[transition-state theory on rev-vdW-DF2//r2SCAN+rVV10] methylated amorphous SiO2 (a model of SiOCH), with 2.8 Si-CH3 and 1.4 OH per nm², reaction [C4H7O2]* + Ru(tmm)(CO)3 → [C4H7O2]Ru(tmm)(CO)2* + CO (Ru(tmm)(CO)3 = tricarbonyl(trimethylenemethane)ruthenium) at a full inhibitor layer of butanoic acid (bound by nPrCOOH + OH* → C4H7O2* + H2O; 0.7 per nm²), 1.45 nm² cell, gas at 10 Pa (remark: not checked against measurements; an unconfirmed saddle; one patch of a glass that a learned potential made; the slab may have a lower form; with estimated vibrations): log10 of the rate constant of the reaction from the adsorbed state in s⁻¹ (250 °C) = -4.8
[transition-state theory on ωB97M-V//r2SCAN+rVV10] a-Si3N4 surface bearing 4.3 NH2 groups and 4.3 NH groups per nm², reaction Ru(tmm)(CO)3 → Ru(tmm)(CO)2* + CO (Ru(tmm)(CO)3 = tricarbonyl(trimethylenemethane)ruthenium) at a full inhibitor layer of acetic acid (bound by AcOH + NH2* → C2H3O2* + NH3; 4.3 per nm²), 1.16 nm² cell, gas at 10 Pa (remark: not checked against measurements; a spectator ligand has slipped on or left its metal; from a constrained structure, not a true saddle; its edge-sharing tetrahedra may be unusually reactive; one patch of a glass that a learned potential made; the constraint may raise the top; the slab has a lower form; the true top may be higher; with estimated vibrations): log10 of the rate constant of the reaction from the adsorbed state in s⁻¹ (250 °C) = -7.0
[transition-state theory on rev-vdW-DF2//r2SCAN+rVV10] amorphous Al2O3 with 7.2 OH per nm², reaction Ru(tmm)(CO)3 → Ru(tmm)(CO)2* + CO (Ru(tmm)(CO)3 = tricarbonyl(trimethylenemethane)ruthenium) at a full inhibitor layer of bis(dimethylamino)dimethylsilane (bound by SiMe2(NMe2)2 + H* → SiC4H12N* + C2H7N; 1.8 per nm²), 1.11 nm² cell, gas at 10 Pa (remark: not checked against measurements; from a constrained structure, not a true saddle; one patch of a glass that a learned potential made; the slab has a lower form; with estimated vibrations): log10 of the rate constant of the reaction from the adsorbed state in s⁻¹ (250 °C) = -11.5